First-principles data

- β-Si$_3$N$_4$(0001) covered with NH$_2$ (6.0 nm⁻²) and NH (6.0 nm⁻²), band of the antisymmetric N-H stretch of NH2 bonded to Si (one mode per cell) at the reacting site before the step N-HfCl3* + N2H4 → N-HfCl2(NHNH2)* + HCl (earlier: HfCl4 binds at N-H and loses Cl as HCl), A$_{cell}$ = 1.5 nm²: r2SCAN+rVV10 (remark: such values missed their lab check in r2SCAN+rVV10) harmonic frequency 3641 cm⁻¹, fundamental frequency in the Morse oscillator model 3483 cm⁻¹, ω$_{harm}$ (D in place of H) 2684 cm⁻¹
- hydrogen transfer from adsorbed CH$_2$CCHC to the Si-terminated HfSi(210) surface (b < c < a setting) to form adsorbed CHCCHC: optB88-vdW//rev-vdW-DF2 (remark: not checked against measurements) ΔE$_{rxn}$ (species adsorbed separately) 0.68 eV